DFT results

With SevenNet-0 (machine-learned potential), we obtain for L12 CuNi3 a lowest optical phonon frequency at Γ (imaginary shown as negative) of 176.2 cm⁻¹. Calculations on CrTaTe4 (space group Cmmm) with SevenNet-l3i5 (machine-learned potential) yield a lowest optical phonon frequency at Γ (imaginary shown as negative) of -34.96 cm⁻¹. Calculations on Ge1 O7 Sc2 Si1 (space group Cm) with SevenNet-l3i5 (machine-learned potential) yield a lowest optical phonon frequency at Γ (imaginary shown as negative) of 89.42 cm⁻¹. Calculations on Hf1 O8 Si3 (space group C222) with r2SCAN yield a lowest optical phonon frequency at Γ (imaginary shown as negative) of 115.9 cm⁻¹, a one-third of the trace of the high-frequency dielectric tensor of 3.402 and a zero-frequency electronic refractive index (directional average) of 1.845. Calculations on Y4As2Te3 (space group P-6m2) with MACE-MPA-0+D3(BJ) (machine-learned potential) yield a lowest optical phonon frequency at Γ (imaginary shown as negative) of -38.43 cm⁻¹. Calculations on As2 Ca1 Ga1 Li1 (space group P3m1) (biaxially strained by -1.2% in the (0001) plane) with PBE+D3 yield a lowest optical phonon frequency at Γ (imaginary shown as negative) of 81.27 cm⁻¹. Calculations on Hg1 Te5 Zn4 (space group I-4) with PET-OMat-S (machine-learned potential) yield a lowest optical phonon frequency at Γ (imaginary shown as negative) of 38.63 cm⁻¹. With PBE, we obtain for Ge1 Si2 Sn1 (space group P-4m2) a lowest optical phonon frequency at Γ (imaginary shown as negative) of 78.56 cm⁻¹.